Formula & Symmetry & System & Functional & Remark & Result \\
\hline
rhombohedral AlInO3 & R32, No. 155 & neutral vacancy on the In sublattice (V_{In}), 40-atom cell & DFT-PBEsol & - & M_tot per cell 3 Bohr magnetons; largest atomic spin magnetic moment 0.369 Bohr magnetons \\
ScSb3Se2Te4 & - & neutral Te-on-Se antisite defect (Te_{Se}) (3-fold site) in a sheet, 20-atom cell & DFT-PBE & doubtful & valence band maximum below the vacuum level 4.80 eV \\
monoclinic Al5YN6 & C2/m, No. 12 & - & DFT-PBE & - & directional harmonic mean hole mass ⟨1/m_h*⟩⁻¹ 0.514 m0 \\
TiNbInC & P-6m2 & (11-20) surface, 6.3 Å film & DFT-PBE & - & average DOS within approximately ±0.2 eV of the Fermi level 0.624 states/eV per atom \\
Ni2PAs & C2/m & (010) surface, 5.2 Å film & DFT-PBEsol & - & surface energy σ 1.35 J m-2 \\
PdNiGe2 & Pmn21 & (100) surface, 5.3 Å film & DFT-PBEsol & - & surface energy σ 1.48 J m-2 \\
tetragonal ordered ZnSe0.5S0.5 & P-4m2, No. 115 & P substituting for S (P_{S}), 1 in 8 & DFT-PBEsol & doubtful: it includes the strain energy of another functional's geometry & energy of substitution 2.15 eV \\
tetragonal NiPd2PtSi2 & P-4m2, No. 115 & Al substituting for Pt (Al_{Pt}), 1 in 4 & DFT-PBEsol & - & energy of substitution 1.45 eV \\
rhombohedral TaSiC2 & R3m, No. 160 & Ga substituting for Si (Ga_{Si}), 1 in 16 & DFT (r2SCAN) & - & average DOS within approximately ±0.4 eV of the Fermi level 0.313 states/eV per atom \\
rhombohedral ordered In0.25Ga0.25Al0.5N & R3m, No. 160 & Sn substituting for In (Sn_{In}), 1 in 4 & PET-OMAD-S (machine-learned potential) & - & energy of substitution 0.08 eV \\
rhombohedral SnPbSSe & R3m, No. 160 & Cu substituting for Pb (Cu_{Pb}), 1 in 7 & PET-OMAD-S (machine-learned potential) & - & energy of substitution 0.99 eV \\
orthorhombic BAl2As2Sb (100) surface & Imm2, No. 44 & 3.9 Å film & DFT (LDA) & - & electron affinity χ 3.83 eV \\